With GGA-PBEsol, we obtain for a V(O)⁰ center (next to 1 Mg, 1 Si and 2 Zn) in MgZn3Si2O8 in Imm2 (28-atom supercell, referenced to the pure elements) a formation energy of 5.19 eV.
With GGA-PBEsol, we obtain for a V(Pu)⁰ center in PuO (plutonium oxide) in R-3m (supercell size: 28 atoms) a net spin moment of the cell of 4.885 μB and a largest spin moment on one atom of 4.199 μB.
Calculations on 1T-hafnium diselenide with r2SCAN+rVV10 yield a lattice constant a of 3.752 Å and a lattice constant c of 6.207 Å. In the lab, HfSe2 (P-3m1) shows a = 3.75 Å (hexagonal).
Calculations on a (11-20)-oriented surface of CaMg2PBi in P3m1 (4.5 Å thick film) with HSE06 hybrid DFT yield a surface energy of 0.57 J/m².
With HISS, we obtain for a (100)-oriented surface of PdGaAl intermetallic in I4mm (8.3 Å thick film) a work function of 4.76 eV.
With rVV10, we obtain for a sheet of MgSb2F8 in C2/m (1 layer) (remark: doubtful) an electron effective mass of 4.15 electron masses.
Calculations on a V(Rh)⁰ center in BaRhAl6 intermetallic in P4/mmm (32-atom supercell, referenced to the pure elements) with PET-MAD-S 1.6 (machine-learned potential) yield a formation energy of 3.55 eV.
Calculations on Au4In3Sb (gold indium antimonide) in Pmm2 with MS0 yield a formation energy of -0.25 eV per atom.
Calculations on a Ge(Pt) center in fluorite-type PtSn2 in Fm-3m (1 out of 8) with GGA-PBEsol (remark: doubtful) yield a density of states within about 0.4 eV of the Fermi level of 0.466 states/eV per atom.
Calculations on Cu2Ti3CrS8 (copper titanium chromium sulfide) in R-3m with SOGGA11 (remark: not the ground state) yield a density of states within about 0.4 eV of the Fermi level of 0.433 states/eV per atom and a largest spin moment on one atom of 2.617 μB.
Calculations on a V(O)⁰ center (4-fold site) in K2Pb2Ge2O7 in P-3 (26-atom supercell, referenced to the pure elements) with r2SCAN meta-GGA yield a formation energy of 3.58 eV.
With r2SCAN meta-GGA, we obtain for a (010)-oriented surface of iron dinitride in Pnnm (4.6 Å thick film) a density of states within about 0.2 eV of the Fermi level of 0.343 states/eV per atom, a spin polarisation near the Fermi level of 45.80 % and a largest spin moment on one atom of 1.784 μB.